Calculations on the gas-phase reaction [Mg(NCO)2]2 → 2 Mg(NCO)2 with a collision-limit estimate on ωB97M-V//PBE0-D3(BJ) (remark: not checked against measurements) yield an upper-bound log10 k(p→∞) at 200 °C, with k in s⁻¹ of -4.9, an upper-bound log10 k(p→∞) at 300 °C, with k in s⁻¹ of -1.0 and an upper-bound log10 k(p→∞) at 400 °C, with k in s⁻¹ of 1.7.
With a collision-limit estimate on PBE0-D3(BJ), we obtain for the gas-phase reaction In(tBu)Cl2 → InCl2 + tBu (remark: not checked against measurements) an upper-bound log10 k(p→∞) at 200 °C, with k in s⁻¹ of -2.9, an upper-bound log10 k(p→∞) at 300 °C, with k in s⁻¹ of 1.0 and an upper-bound log10 k(p→∞) at 400 °C, with k in s⁻¹ of 3.7.
Calculations on the gas-phase reaction ZrCl → Zr + Cl with a collision-limit estimate on r2SCAN-D4//PBE0-D3(BJ) (remark: not checked against measurements; spin-orbit coupling is treated only roughly; a ground state's spin is unsure) yield an upper-bound log10 k(p→∞) at 200 °C, with k in s⁻¹ of -40.1, an upper-bound log10 k(p→∞) at 300 °C, with k in s⁻¹ of -30.5 and an upper-bound log10 k(p→∞) at 400 °C, with k in s⁻¹ of -23.8.
Calculations on the gas-phase reaction CH4 → CH3 + H with a collision-limit estimate on ωB97M-V//PBE0-D3(BJ) (remark: not checked against measurements) yield an upper-bound log10 k(p→∞) at 200 °C, with k in s⁻¹ of -31.3, an upper-bound log10 k(p→∞) at 300 °C, with k in s⁻¹ of -22.8 and an upper-bound log10 k(p→∞) at 400 °C, with k in s⁻¹ of -16.8.
Calculations on the gas-phase reaction [Y(iBu)3]2 → 2 Y(iBu)3 with a collision-limit estimate on ωB97M-V//PBE0-D3(BJ) (remark: not checked against measurements) yield an upper-bound log10 k(p→∞) at 200 °C, with k in s⁻¹ of -1.4, an upper-bound log10 k(p→∞) at 300 °C, with k in s⁻¹ of 2.5 and an upper-bound log10 k(p→∞) at 400 °C, with k in s⁻¹ of 5.2.
With a collision-limit estimate on CCSD(T)//PBE0-D3(BJ), we obtain for the gas-phase reaction AsMe3 → AsMe2 + Me (remark: not checked against measurements) an upper-bound log10 k(p→∞) at 200 °C, with k in s⁻¹ of -11.1, an upper-bound log10 k(p→∞) at 300 °C, with k in s⁻¹ of -5.9 and an upper-bound log10 k(p→∞) at 400 °C, with k in s⁻¹ of -2.3.
Calculations on the gas-phase reaction LaH3 → LaH2 + H with a collision-limit estimate on ωB97M-V//PBE0-D3(BJ) (remark: not checked against measurements) yield an upper-bound log10 k(p→∞) at 200 °C, with k in s⁻¹ of -16.6, an upper-bound log10 k(p→∞) at 300 °C, with k in s⁻¹ of -10.9 and an upper-bound log10 k(p→∞) at 400 °C, with k in s⁻¹ of -6.9.
With a collision-limit estimate on PBE0-D3(BJ), we obtain for the gas-phase reaction La(NCO)3 → La(NCO)2 + NCO (remark: not checked against measurements) an upper-bound log10 k(p→∞) at 200 °C, with k in s⁻¹ of -36.8, an upper-bound log10 k(p→∞) at 300 °C, with k in s⁻¹ of -27.1 and an upper-bound log10 k(p→∞) at 400 °C, with k in s⁻¹ of -20.3.
Calculations on the gas-phase reaction MgCl(NEtMe) → MgCl + NEtMe with a collision-limit estimate on ωB97M(2)//PBE0-D3(BJ) (remark: not checked against measurements) yield an upper-bound log10 k(p→∞) at 200 °C, with k in s⁻¹ of -12.5, an upper-bound log10 k(p→∞) at 300 °C, with k in s⁻¹ of -7.1 and an upper-bound log10 k(p→∞) at 400 °C, with k in s⁻¹ of -3.3.
With a collision-limit estimate on CCSD(T)//PBE0-D3(BJ), we obtain for the gas-phase reaction PMe2(NEt2) → PMe2 + NEt2 (remark: not checked against measurements) an upper-bound log10 k(p→∞) at 200 °C, with k in s⁻¹ of -11.9, an upper-bound log10 k(p→∞) at 300 °C, with k in s⁻¹ of -6.4 and an upper-bound log10 k(p→∞) at 400 °C, with k in s⁻¹ of -2.5.
Calculations on the gas-phase reaction IrCp(CO)(PH3) → IrCp(CO) + PH3 with a collision-limit estimate on PBE0-D3(BJ) (remark: not checked against measurements; a ground state's spin is unsure) yield an upper-bound log10 k(p→∞) at 200 °C, with k in s⁻¹ of -8.7, an upper-bound log10 k(p→∞) at 300 °C, with k in s⁻¹ of -4.0 and an upper-bound log10 k(p→∞) at 400 °C, with k in s⁻¹ of -0.7.
With a collision-limit estimate on r2SCAN-D4//PBE0-D3(BJ), we obtain for the gas-phase reaction SiH3(Me-amd) → SiH3 + Me-amd (Me-amd: N,N'-dimethylacetamidinato) (remark: not checked against measurements) an upper-bound log10 k(p→∞) at 200 °C, with k in s⁻¹ of -19.6, an upper-bound log10 k(p→∞) at 300 °C, with k in s⁻¹ of -12.9 and an upper-bound log10 k(p→∞) at 400 °C, with k in s⁻¹ of -8.2.
With a collision-limit estimate on r2SCAN-D4//PBE0-D3(BJ), we obtain for the gas-phase reaction TiCl3(hmds) → TiCl3 + hmds (hmds: bis(trimethylsilyl)amido) (remark: not checked against measurements) an upper-bound log10 k(p→∞) at 200 °C, with k in s⁻¹ of -19.5, an upper-bound log10 k(p→∞) at 300 °C, with k in s⁻¹ of -12.5 and an upper-bound log10 k(p→∞) at 400 °C, with k in s⁻¹ of -7.6.
With a collision-limit estimate on r2SCAN-D4//PBE0-D3(BJ), we obtain for the gas-phase reaction As(SiMe3)3 → As(SiMe3)2 + SiMe3 (remark: not checked against measurements) an upper-bound log10 k(p→∞) at 200 °C, with k in s⁻¹ of -10.7, an upper-bound log10 k(p→∞) at 300 °C, with k in s⁻¹ of -5.2 and an upper-bound log10 k(p→∞) at 400 °C, with k in s⁻¹ of -1.4.
With a collision-limit estimate on CCSD(T)//PBE0-D3(BJ), we obtain for the gas-phase reaction ZnH(nPr) → ZnH + nPr (remark: not checked against measurements) an upper-bound log10 k(p→∞) at 200 °C, with k in s⁻¹ of -15.4, an upper-bound log10 k(p→∞) at 300 °C, with k in s⁻¹ of -9.5 and an upper-bound log10 k(p→∞) at 400 °C, with k in s⁻¹ of -5.4.
With a collision-limit estimate on r2SCAN-D4//PBE0-D3(BJ), we obtain for the gas-phase reaction Ni(hfac)2 → Ni(hfac) + hfac (hfac: hexafluoroacetylacetonato) (remark: not checked against measurements; a ground state's spin is unsure) an upper-bound log10 k(p→∞) at 200 °C, with k in s⁻¹ of -22.6, an upper-bound log10 k(p→∞) at 300 °C, with k in s⁻¹ of -15.0 and an upper-bound log10 k(p→∞) at 400 °C, with k in s⁻¹ of -9.7.
Calculations on the gas-phase reaction CuCp(PF3) → CuCp + PF3 with a collision-limit estimate on ωB97M(2)//PBE0-D3(BJ) (remark: not checked against measurements) yield an upper-bound log10 k(p→∞) at 200 °C, with k in s⁻¹ of -4.5, an upper-bound log10 k(p→∞) at 300 °C, with k in s⁻¹ of -0.3 and an upper-bound log10 k(p→∞) at 400 °C, with k in s⁻¹ of 2.5.
Calculations on the gas-phase reaction FeF → Fe + F with a collision-limit estimate on CCSD(T)//PBE0-D3(BJ) (remark: not checked against measurements; a ground state's spin is unsure) yield an upper-bound log10 k(p→∞) at 200 °C, with k in s⁻¹ of -34.4, an upper-bound log10 k(p→∞) at 300 °C, with k in s⁻¹ of -25.7 and an upper-bound log10 k(p→∞) at 400 °C, with k in s⁻¹ of -19.7.
Calculations on the gas-phase reaction AsH2(NMe2) → AsH2 + NMe2 with a collision-limit estimate on CCSD(T)//PBE0-D3(BJ) (remark: not checked against measurements) yield an upper-bound log10 k(p→∞) at 200 °C, with k in s⁻¹ of -6.4, an upper-bound log10 k(p→∞) at 300 °C, with k in s⁻¹ of -2.1 and an upper-bound log10 k(p→∞) at 400 °C, with k in s⁻¹ of 1.0.
With a collision-limit estimate on r2SCAN-D4//PBE0-D3(BJ), we obtain for the gas-phase reaction NbFCl4 → NbCl4 + F (remark: not checked against measurements) an upper-bound log10 k(p→∞) at 200 °C, with k in s⁻¹ of -33.5, an upper-bound log10 k(p→∞) at 300 °C, with k in s⁻¹ of -24.6 and an upper-bound log10 k(p→∞) at 400 °C, with k in s⁻¹ of -18.4.
With a collision-limit estimate on CCSD(T)//PBE0-D3(BJ), we obtain for the gas-phase reaction VCl2 → VCl + Cl (remark: not checked against measurements; the program warned about an electronic state; a large T1 diagnostic) an upper-bound log10 k(p→∞) at 200 °C, with k in s⁻¹ of -35.5, an upper-bound log10 k(p→∞) at 300 °C, with k in s⁻¹ of -26.3 and an upper-bound log10 k(p→∞) at 400 °C, with k in s⁻¹ of -19.9.
Calculations on the gas-phase reaction Ir(hfac)(cod) → Ir(hfac) + cod (cod: 1,5-cyclooctadiene, hfac: hexafluoroacetylacetonato) with a collision-limit estimate on PBE0-D3(BJ) (remark: not checked against measurements) yield an upper-bound log10 k(p→∞) at 200 °C, with k in s⁻¹ of -33.6, an upper-bound log10 k(p→∞) at 300 °C, with k in s⁻¹ of -24.1 and an upper-bound log10 k(p→∞) at 400 °C, with k in s⁻¹ of -17.4.
With a collision-limit estimate on ωB97M(2)//PBE0-D3(BJ), we obtain for the gas-phase reaction Si(SiMe3)(OMe)3 → Si(OMe)3 + SiMe3 (remark: not checked against measurements) an upper-bound log10 k(p→∞) at 200 °C, with k in s⁻¹ of -18.7, an upper-bound log10 k(p→∞) at 300 °C, with k in s⁻¹ of -12.1 and an upper-bound log10 k(p→∞) at 400 °C, with k in s⁻¹ of -7.4.
With a collision-limit estimate on ωB97M-V//PBE0-D3(BJ), we obtain for the gas-phase reaction NHI2 → NHI + I (remark: not checked against measurements) an upper-bound log10 k(p→∞) at 200 °C, with k in s⁻¹ of 2.3, an upper-bound log10 k(p→∞) at 300 °C, with k in s⁻¹ of 4.8 and an upper-bound log10 k(p→∞) at 400 °C, with k in s⁻¹ of 6.5.